Simulation summary

Q: What does r²SCAN, from the optical spectrum give for PtCd [P4/mmm]?
A: The ħω_p (Drude) is 7.26 eV.

Q: What does r²SCAN, from the optical spectrum give for pyrite-type rhodium dioxide?
A: The ħω_p (Drude) is 2.42 eV.

Q: What does PBEsol, from the optical spectrum give for TiSe (titanium monoselenide) [P63/mmc] (wavelength: 633, thickness: 200)?
A: The ħω_p (Drude) is 2.85 eV.

Task: estimate the r²SCAN, from the optical spectrum result for PdSbAs [P213].
Answer: ħω_p (Drude) 2.55 eV

Task: estimate the r²SCAN+rVV10, from the optical spectrum result for BaTh2Se6 [Immm].
Answer: ħω_p (Drude) 3.99 eV

Task: estimate the PBEsol, from the optical spectrum result for Sc2TiIrPt2 [P4mm] (wavelength: 633, thickness: 10).
Answer: ħω_p (Drude) 4.42 eV

Task: estimate the PBEsol, from the optical spectrum result for CaPd2Ga2 [I4/mmm] (wavelength: 633, thickness: 10).
Answer: ħω_p (Drude) 6.17 eV

Q: What does r²SCAN, from the optical spectrum give for SrIn4 [Imma]?
A: The ħω_p (Drude) is 4.87 eV.

Q: What does r²SCAN, from the optical spectrum give for ZrNbP [Pnma]?
A: The ħω_p (Drude) is 3.28 eV.

Task: estimate the r²SCAN, from the optical spectrum result for MgPd2Ga [Fm-3m].
Answer: ħω_p (Drude) 7.81 eV

Task: estimate the r²SCAN+rVV10, from the optical spectrum result for shandite-type Pd3Pb2S2.
Answer: ħω_p (Drude) 1.89 eV

Task: estimate the r²SCAN, from the optical spectrum result for HfTa8 [I4/mmm].
Answer: ħω_p (Drude) 6.25 eV

Q: What does r²SCAN, from the optical spectrum give for Nb3SiB5 [P-62m]?
A: The ħω_p (Drude) is 6.37 eV.

Task: estimate the r²SCAN, from the optical spectrum result for Ta2CN [R-3m].
Answer: ħω_p (Drude) 7.42 eV

Q: What does PBEsol, from the optical spectrum give for CaBC [P-6m2] (wavelength: 633, thickness: 10)?
A: The ħω_p (Drude) is 5.19 eV.

Q: What does r²SCAN+rVV10, from the optical spectrum give for half-Heusler MgCuBi [F-43m]?
A: The ħω_p (Drude) is 3.32 eV.

Task: estimate the PBEsol, from the optical spectrum result for SnNb2CCl2 [P-3m1] (wavelength: 633, thickness: 10).
Answer: ħω_p (Drude) 5.74 eV

Task: estimate the r²SCAN, from the optical spectrum result for LiSb [P4/mmm].
Answer: ħω_p (Drude) 8.56 eV

Task: estimate the r²SCAN, from the optical spectrum result for Ga3Al5 [Cmmm].
Answer: ħω_p (Drude) 11.92 eV

Q: What does r²SCAN, from the optical spectrum give for MgNiB [Pnma]?
A: The ħω_p (Drude) is 3.76 eV.

Q: What does PBEsol, from the optical spectrum give for Sc4GeSi3 [Pmm2] (wavelength: 633, thickness: 10)?
A: The ħω_p (Drude) is 3.85 eV.

Task: estimate the r²SCAN, from the optical spectrum result for LiSr2Ge3 [P6/mmm].
Answer: ħω_p (Drude) 2.44 eV

Q: What does PBE, from the optical spectrum give for Hf2Nb3 [R-3m] (wavelength: 633, thickness: 10)?
A: The ħω_p (Drude) is 5.14 eV.

Q: What does r²SCAN, from the optical spectrum give for HfBr3 [P63/mcm]?
A: The ħω_p (Drude) is 2.66 eV.

Task: estimate the r²SCAN+rVV10, from the optical spectrum result for KTl2Bi [Fm-3m].
Answer: ħω_p (Drude) 2.47 eV

Q: What does r²SCAN, from the optical spectrum give for B19 MgCd?
A: The ħω_p (Drude) is 6.85 eV.

Task: estimate the r²SCAN, from the optical spectrum result for KCa7 [Fm-3m].
Answer: ħω_p (Drude) 4.08 eV

Task: estimate the r²SCAN+rVV10, from the optical spectrum result for Tl2Se2Br [I4/mmm].
Answer: ħω_p (Drude) 5.68 eV

Q: What does PBEsol, from the optical spectrum give for CaTaN2 [P63/mmc] (wavelength: 555, thickness: 200)?
A: The ħω_p (Drude) is 5.27 eV.

Q: What does PBEsol, from the optical spectrum give for SrBiI [P4/nmm] (wavelength: 633, thickness: 10)?
A: The ħω_p (Drude) is 5.09 eV.

Q: What does PBEsol, from the optical spectrum give for In2Te [P4/nmm] (wavelength: 800, thickness: 10)?
A: The ħω_p (Drude) is 3.92 eV.

Task: estimate the r²SCAN, from the optical spectrum result for MgGaAl [I41/amd].
Answer: ħω_p (Drude) 8.44 eV